{"compound": "RhPtO4", "space_group": "Cmmm", "system": "(010) surface, 12.8 Å film", "method": "GGA-PBEsol", "mean nearest-neighbour distance [Å]": 1.957, "vertical distance between the film's topmost and bottommost nuclei [Å]": 12.08, "minimum distance between any two atoms [Å]": 1.917}